Computed values

- additional indium atom in the amorphous La2O3 matrix, net charge 0, mean of per-cell minimum-energy sites: DD-PBE0 on r2SCAN geometries (remark: not checked against measurements; a learned potential made the glass; the glass settled further in some cells; charge or spin leaves the guest in some cells; this method may prefer other sites) solution energy relative to a free indium atom -1.40 eV
- clean adatom/rest-atom reconstructed Si(111)-(2×2) after uptake of 5.9 HCl/nm², 1.53 nm² supercell: r2SCAN+rVV10 (remark: a rebuilt layer, which a real surface needn't reach) mean net atomic charge (Bader) before modification, surface Si that gains 1 added H neighbors 0.03 e, final-state mean Bader charge of surface silicon bonded to 1 added H 0.74 e, average initial length of the Si–Si back bonds left unbroken by the modification, for surface Si atoms that bond to 1 added H 2.383 Å, post-modification average Si–Si back-bond distance (unbroken bonds) at surface Si sites with 1 added H 2.344 Å